DFT results

| Formula | Symmetry | System | Method | Remark | Result |
|---|---|---|---|---|---|
| Si5C | P3m1 | - | PBEsol | - | near-Fermi-level density of states (DOS, window half-width ≈ 0.2 eV) 0.141 states/eV per atom; intraband plasma frequency ω_p (isotropic average) 1.999 eV; free-carrier plasma energy in the ab plane 2.220 eV; ω_p ∥ c 1.459 eV; product of resistivity and electron mean free path, averaged over directions 53.79 10⁻¹⁶ Ω m²; product of resistivity and electron mean free path in the ab plane 44.53 10⁻¹⁶ Ω m² |
| gold nickel antimonide AuNiSb | F-43m | - | PBEsol | - | near-Fermi-level density of states (DOS, window half-width ≈ 0.2 eV) 0.530 states/eV per atom; mean Fermi speed 7.447 10⁵ m/s; G_VRH 22.65 GPa; isotropic Young's modulus in the Voigt–Reuss–Hill (VRH) scheme 64.16 GPa; elastic modulus C11 161.9 GPa; elastic modulus C12 110.9 GPa |
| Nb2ZrTiN4 | P3m1 | on the lattice of Hf2ZrTiN4 | HSE06 | - | near-Fermi-level density of states (DOS, window half-width ≈ 0.2 eV) 0.152 states/eV per atom |
| SnSeTe | P63mc | at the lattice parameters of TiSeTe | MS-B86bl | - | near-Fermi-level density of states (DOS, window half-width ≈ 0.2 eV) 0.537 states/eV per atom |
| Ta-Ru-Rh compound TaRuRh2 | P4/mmm | - | HISS | - | near-Fermi-level density of states (DOS, window half-width ≈ 0.2 eV) 0.398 states/eV per atom; mean Fermi speed 7.371 10⁵ m/s |
| Pd-Pt-In compound Pd3PtIn4 | Pm | - | HSE12s+SOC | - | near-Fermi-level density of states (DOS, window half-width ≈ 0.2 eV) 0.288 states/eV per atom |
| Mg-Zr-Cu-Zn compound MgZrCuZn | F-43m | - | HISS | - | near-Fermi-level density of states (DOS, window half-width ≈ 0.2 eV) 0.334 states/eV per atom; mean Fermi speed 7.346 10⁵ m/s; G_VRH 56.91 GPa; isotropic Young's modulus in the Voigt–Reuss–Hill (VRH) scheme 142.6 GPa; elastic modulus C11 146.1 GPa; elastic modulus C12 71.50 GPa |
| B11 TiAu | P4/nmm | uniaxially strained by +2.4% along [001] | HISS | - | near-Fermi-level density of states (DOS, window half-width ≈ 0.2 eV) 0.337 states/eV per atom; mean Fermi speed 6.579 10⁵ m/s |
| Ga2NSb | Pmc21 | ε = +2.4% along [100], all other strain components zero | HSE06 | - | near-Fermi-level density of states (DOS, window half-width ≈ 0.2 eV) 0.115 states/eV per atom; elastic strain energy 4.086 meV/atom; uniaxial stress (tension positive) 2.995 GPa |
| Ta-Pt compound TaPt | P4/nmm | +3% equibiaxial strain in (100), other strain components zero | r²SCAN+D3(BJ) | - | near-Fermi-level density of states (DOS, window half-width ≈ 0.2 eV) 0.436 states/eV per atom; mean Fermi speed 5.987 10⁵ m/s; elastic strain energy 46.62 meV/atom; direction-averaged in-plane stress σ_ip (positive for tension) 14.00 GPa |
| hafnium zirconium tungsten nitride HfZr2WN4 | Pmm2 | - | PBEsol | - | near-Fermi-level density of states (DOS, window half-width ≈ 0.2 eV) 0.363 states/eV per atom; G_VRH 164.4 GPa; isotropic Young's modulus in the Voigt–Reuss–Hill (VRH) scheme 416.3 GPa; Voigt-Reuss-Hill Poisson ratio ν_VRH 0.266; aggregate compressional wave velocity V_P 6.782 km s⁻¹; speed of sound (shear waves, polycrystal) 3.829 km s⁻¹ |
| Mg-Ti-Pd compound MgTiPd2 | Fm-3m | at the lattice parameters of MgHfPd2 | rVV10 | - | near-Fermi-level density of states (DOS, window half-width ≈ 0.2 eV) 0.999 states/eV per atom; mean Fermi speed 3.371 10⁵ m/s |
| tin carbide Sn7C | P-43m | +4.5% [001]/[110] shear strain | LDA | - | near-Fermi-level density of states (DOS, window half-width ≈ 0.2 eV) 0.278 states/eV per atom; elastic strain energy 5.068 meV/atom; τ 1.317 GPa |
| Ti2W3C2N3 | P3m1 | - | PBEsol | - | near-Fermi-level density of states (DOS, window half-width ≈ 0.2 eV) 0.461 states/eV per atom; degree of spin polarisation around E_F -1.65 %; G_VRH 216.6 GPa; isotropic Young's modulus in the Voigt–Reuss–Hill (VRH) scheme 535.1 GPa; elastic modulus C11 628.2 GPa; elastic modulus C12 219.4 GPa |
| Ta-Nb-Mn-Fe compound Ta4Nb4MnFe | Cmmm | - | HSE06 | - | near-Fermi-level density of states (DOS, window half-width ≈ 0.2 eV) 0.545 states/eV per atom |
| Zn4SeTe3 | Cmmm | - | PBEsol | - | near-Fermi-level density of states (DOS, window half-width ≈ 0.2 eV) 0.435 states/eV per atom; G_VRH 24.53 GPa; isotropic Young's modulus in the Voigt–Reuss–Hill (VRH) scheme 65.68 GPa; Voigt-Reuss-Hill Poisson ratio ν_VRH 0.339; aggregate compressional wave velocity V_P 3.802 km s⁻¹; speed of sound (shear waves, polycrystal) 1.878 km s⁻¹ |
| W-Rh compound WRh | Pmma | - | r²SCAN+D3(BJ) | - | near-Fermi-level density of states (DOS, window half-width ≈ 0.2 eV) 0.709 states/eV per atom; mean Fermi speed 5.246 10⁵ m/s |
| ordered Si0.5Sn0.5 | Cm | P = 1.5 GPa | PBEsol | - | near-Fermi-level density of states (DOS, window half-width ≈ 0.2 eV) 0.079 states/eV per atom |
| FeB-type titanium monosilicide | - | (001) biaxial strain, ε = +1% | LDA | - | near-Fermi-level density of states (DOS, window half-width ≈ 0.2 eV) 0.316 states/eV per atom; elastic strain energy 2.978 meV/atom; direction-averaged in-plane stress σ_ip (positive for tension) 3.360 GPa |
| Pd-In compound PdIn | P63/mmc | at the lattice parameters of AuIn | PBEsol | - | near-Fermi-level density of states (DOS, window half-width ≈ 0.2 eV) 0.380 states/eV per atom; mean Fermi speed 8.404 10⁵ m/s |
| Au2Ge2BiSb | Pm | uniaxially strained by +1% along [001] | HSEsol | doubtful: it relaxed to a cell whose proportions differ from the given one's by over 8% | near-Fermi-level density of states (DOS, window half-width ≈ 0.2 eV) 0.382 states/eV per atom; elastic strain energy 0.404 meV/atom; uniaxial stress (tension positive) 0.609 GPa |
| SrCa3Zn2 | P4mm | - | PBEsol+U+SOC | - | near-Fermi-level density of states (DOS, window half-width ≈ 0.2 eV) 0.780 states/eV per atom |
| yttrium gallium selenide Y3GaSe2 | Immm | (001) biaxial strain, ε = +1% | HSE06 | - | near-Fermi-level density of states (DOS, window half-width ≈ 0.2 eV) 0.165 states/eV per atom; elastic strain energy 2.044 meV/atom; direction-averaged in-plane stress σ_ip (positive for tension) 1.340 GPa |
| Ni-Bi compound NiBi2 | C2/m | P = 0.5 GPa | WC | - | near-Fermi-level density of states (DOS, window half-width ≈ 0.2 eV) 0.456 states/eV per atom |
| In2GaAs2Sb | P3m1 | uniaxially strained by -1.6% along [0001] | HSE12 | - | near-Fermi-level density of states (DOS, window half-width ≈ 0.2 eV) 0.028 states/eV per atom |
| hafnium antimonide Hf3Sb2 | R-3m | - | LDA | - | near-Fermi-level density of states (DOS, window half-width ≈ 0.2 eV) 0.695 states/eV per atom |
| Ta-Ti-Ru compound TaTiRu3 | Cmcm | - | MS-PBEl | - | near-Fermi-level density of states (DOS, window half-width ≈ 0.2 eV) 0.416 states/eV per atom |
| platinum tin silicide Pt5SnSi | P4/mmm | - | HISS | - | near-Fermi-level density of states (DOS, window half-width ≈ 0.2 eV) 0.114 states/eV per atom |
| zirconium ruthenium silicide ZrRuSi2 | R-3m | at the lattice parameters of ZrCoSi2 | HSE06 | - | near-Fermi-level density of states (DOS, window half-width ≈ 0.2 eV) 0.319 states/eV per atom; mean Fermi speed 4.601 10⁵ m/s |
| Bi2O2Te (bismuth oxytelluride) | I4/mmm | (110) biaxial strain, ε = +1.6% | r²SCAN+D4 | - | near-Fermi-level density of states (DOS, window half-width ≈ 0.2 eV) 0.041 states/eV per atom |
| NiAl3 | C2/m | +2% uniaxial strain along [100] | r²SCAN | - | near-Fermi-level density of states (DOS, window half-width ≈ 0.2 eV) 0.451 states/eV per atom; mean Fermi speed 6.882 10⁵ m/s; elastic strain energy 0.875 meV/atom; uniaxial stress (tension positive) 1.061 GPa |
| HfGe2 (hafnium digermanide) | Cmcm | (001) biaxial strain, ε = +0.75% | r²SCAN | - | near-Fermi-level density of states (DOS, window half-width ≈ 0.2 eV) 0.275 states/eV per atom; elastic strain energy 1.289 meV/atom; direction-averaged in-plane stress σ_ip (positive for tension) 1.517 GPa |